Computed values

* CoSi2/GaSb (110) interface: r2SCAN interfacial energy γ 1.36 J m-2
* ErAu/SiGe (001) interface: r2SCAN interfacial energy γ 0.11 J m-2
* TiRe/c-BN (110) interface: r2SCAN interfacial energy γ 3.14 J m-2
* VPt3 on In2AsP(110): r2SCAN interfacial energy γ 0.36 J m-2
* Au/ZnS (001) interface: r2SCAN interfacial energy γ 0.95 J m-2
* Re/Ge (001) interface: r2SCAN interfacial energy γ 1.55 J m-2
* LaRh2 on H-terminated diamond(001): r2SCAN interfacial energy γ 1.38 J m-2
* VPd2/InP (001) interface: r2SCAN interfacial energy γ 0.03 J m-2